Computed values

AuPtTi in P4/nmm / PET-OMat-S (machine-learned potential) / ΔHf -0.73 eV/atom
Cd2MgS3 in Cmc2_1, (100) surface, 18.4-Å-thick slab / r2SCAN+D3(BJ) / valence band maximum below the vacuum level 6.62 eV
ZrCuAl in P-6m2, neutral B interstitial, 36-atom cell / DFT-r2SCAN / maximum host-atom displacement 0.207 Å
RhMg2Si in P6_3/mmc / SCAN+rVV10 / electronic density of states near the Fermi level (within about 0.2 eV) 0.222 states/eV per atom
Bi2Ti6N in P-3m1, (0001) surface, 4.8-Å-thick slab / DFT-PBEsol / γ_surf 1.52 J m-2
GaZnScCa in F-43m, (110) surface, 12.2-Å-thick slab / DFT-PBEsol / vacuum work function 3.42 eV
ZrTiFe2 in P4/mmm / DFT-PBEsol / mean atomic volume 13.8 Å^3/atom
SnCuNb2 in P4/mmm / r2SCAN+SOC / electronic density of states near the Fermi level (within about 0.4 eV) 0.441 states/eV per atom
Cu7Ag2 in R-3, palladium incorporated on the copper sublattice (next to 6 Ag and 6 Cu), site fraction 1/28 / DFT-PBEsol / substitution energy E_sub -0.30 eV
RhIrBaB2 in I-4m2, (100) surface, 5.8-Å-thick slab / HSE12s / calculated E_gap 0.00 eV
Sn6GaIn8 in R-3, (10-11) surface, 13.6-Å-thick slab / DFT-HSE06 (remark: doubtful: it includes the strain energy of another functional's geometry) / γ_surf 0.32 J m-2
CoUBa2S6 in Fm-3m, neutral vacancy on the uranium sublattice, pure-element reservoirs, 40-atom supercell / DFT-PBEsol / E_form 6.07 eV
Co2Ni7 in P-31m / EAM (force field) / shear modulus (VRH average) 80.12 GPa / E_Hill 209.2 GPa / elastic stiffness constant C11 312.7 GPa / elastic stiffness constant C12 125.2 GPa / elastic stiffness constant C13 100.1 GPa / elastic stiffness constant C33 336.2 GPa
EuMg2, (10-10) thin film, approximately 11 Å thick / DFT-PBEsol / a-axis lattice constant 6.220 Å / lattice parameter b 9.996 Å / average nearest-neighbour interatomic distance 3.225 Å / geometric thickness (center to center of the outermost atoms) 9.009 Å
AuYSi in P6_3mc, (11-20) surface, 4.3-Å-thick slab / r2SCAN+D3(BJ)-ATM+SOC / calculated E_gap 0.28 eV
Sn3Pd2RuMg3 in P-62m, germanium incorporated on the tin sublattice, site fraction 1/9 / DFT-r2SCAN / substitution energy E_sub 0.04 eV
CuBaP2O7 in P-1, neutral vacancy on the oxygen sublattice (site 4 of 7), calculated in a cell of 44 atoms / DFT-r2SCAN / cell spin magnetic moment 4 μ_B / largest local spin magnetic moment μ_spin 0.740 μ_B
SnAsTe3, aluminum incorporated on the arsenic sublattice in a sheet, site fraction 1/7 / DFT (LDA) / electronic density of states near the Fermi level (within about 0.4 eV) 0.440 states/eV per atom
Cu2Au7 in P-62m / DFT-PBEsol / mean atomic volume 16.0 Å^3/atom
ZnAg3Y4 in P4/mmm / DFT-r2SCAN / electronic density of states near the Fermi level (within about 0.2 eV) 0.625 states/eV per atom
Hf4P5 in I4/m / DFT-PBEsol / mean atomic volume 19.0 Å^3/atom
Co2La2Si in R-3m / HISS / electronic density of states near the Fermi level (within about 0.4 eV) 0.744 states/eV per atom
MgCdIn4O8 in R3m, neutral In vacancy (4-fold site), 28-atom cell / r2SCAN+D4 / cell spin magnetic moment 3 μ_B / largest local spin magnetic moment μ_spin 0.571 μ_B
TiSTe in R-3m, free-standing 2D crystal, 1-layer-thick film / MS-PBEl (remark: doubtful) / vacuum work function 4.51 eV